orthorhombic lutetium(III) sulfide (Lu2S3) [Pnma] (+2% axial strain along [001] at fixed cross-section) was studied in r²SCAN, where its harmonic average of the effective mass of holes over crystal directions equals 0.526 m_e, its strain energy Es equals 2.448 meV per atom and its uniaxial tensile stress (negative in compression) equals 2.172 GPa.

Within rSCAN, orthorhombic BaYLiSSe2 [Cmcm] (remark: doubtful: it includes the strain energy of another functional's geometry) is found to have a formation energy from the elements of -2.2 eV per atom.

cubic Ti6IrPt [Pm-3] was studied in PBEsol+DMFT, where its computed electronic band gap equals 0.0 eV.

tetragonal Sc3Co2Zn [P4/mmm] was studied in r²SCAN, where its formation energy from the elements equals -0.4 eV per atom.

rhombohedral Ba2LaTaO6 [R-3] (ε_biax = -1.5% in the (11-20) plane) was studied in SevenNet-l3i5 (machine-learned potential) (remark: doubtful: the cells may differ in a second way, such as a distortion that only some of them made, so their differences needn't come from the stated change), where its strain energy Es equals 3.527 meV per atom and its average of the two in-plane principal stresses (tension taken as positive) equals -2.713 GPa.

Within PET-OMat-S (machine-learned potential), Pd2Ge2TeSe [P21] is found to have a formation energy from the elements of -0.3 eV per atom.

orthorhombic Sr2Sc2Se5 [Ima2] was studied in r²SCAN, where its harmonic average of the effective mass of holes over crystal directions equals 0.426 m_e.

Within GGA-PBEsol, cubic ordered Cd0.75Zn0.25Se [P-43m] (remark: without LO-TO splitting) is found to have a maximum zone-center phonon frequency (no LO-TO splitting) of 198 cm^-1.

PuIn2 [Cmmm] (+1.5% biaxial strain in the (100) plane) was studied in HSE (remark: not the ground state), where its total magnetic moment per atom equals 0.0 μB per atom.

tetragonal Cu3In4Sn [P4mm] was studied in optB88-vdW, where its formation energy from the elements equals 0.1 eV per atom.

A 2D sheet of Ga2Sb2STe5 was studied in GGA-PBEsol, where its formation energy from the elements equals -0.1 eV per atom.

Cu4N [Pm-3m] (on the lattice of Co4N) was studied in r²SCAN, where its longitudinal wave velocity of the polycrystalline aggregate equals 6.360 km s⁻¹, its aggregate shear-wave velocity VS equals 3.026 km s⁻¹ and its θD from the mean sound velocity equals 467.4 K.

Within PBEsol+SOC, hexagonal UCoAl [P-62m] is found to have a near-Fermi-level density of states (DOS, window half-width ≈ 0.2 eV) of 1.501 states/eV per atom, a maximum local spin moment of 0.943 μ_B and a largest magnitude of the atomic orbital moment μL of 0.954 μ_B.

tetragonal Cr4PtPd2Ni3 [P4mm] was studied in LDA (remark: not the ground state), where its near-Fermi-level density of states (DOS, window half-width ≈ 0.2 eV) equals 1.245 states/eV per atom.

A15 Zr3Au (ε_biax = -2% in the (110) plane) was studied in PET-OMat-S (machine-learned potential), where its strain energy Es equals 10.30 meV per atom and its average of the two in-plane principal stresses (tension taken as positive) equals -3.997 GPa.

Within r²SCAN, monoclinic C8H10N2 [P21/c] (at a pressure of 2 GPa) is found to have a harmonic average of the effective mass of holes over crystal directions of 1.424 m_e.

Within GGA-PBEsol, trigonal Cd4S2SeTe [P3m1] (remark: without LO-TO splitting) is found to have a maximum zone-center phonon frequency (no LO-TO splitting) of 285 cm^-1.

Within LAK, TiWPt2Si4 [P2/m] is found to have a near-Fermi-level density of states (DOS, window half-width ≈ 0.2 eV) of 0.373 states/eV per atom.

trigonal Nb2Ti3V4 [P-3m1] (ε_biax = -1% in the (0001) plane) was studied in HSE, where its atomic volume equals 15 A^3/atom.

Within MS1, rhombohedral La2Co2Pb [R-3m] is found to have a near-Fermi-level density of states (DOS, window half-width ≈ 0.2 eV) of 0.901 states/eV per atom.

PbFe4As10O22 [P-1] (+1% biaxial strain in the (001) plane) was studied in HSE (remark: not the ground state), where its total magnetic moment per atom equals 0.5 μB per atom.

Within r2SCAN-L, monoclinic Hf2Te3OCl4 [Cm] is found to have an electron effective mass m* of 1.11 m_e.

Within PET-OMAD-S (machine-learned potential), cubic La2AgPb [Fm-3m] (remark: without LO-TO splitting) is found to have a maximum zone-center phonon frequency (no LO-TO splitting) of 96 cm^-1.

rhombohedral Mg4Ge3Se5Te2 [R3m] (same cell size and shape as Mg4Sn3Se5Te2) was studied in r²SCAN, where its ⟨dNN⟩ equals 2.896 Å and its average distance from the Ge site to its 6 nearest neighbors equals 2.964 Å.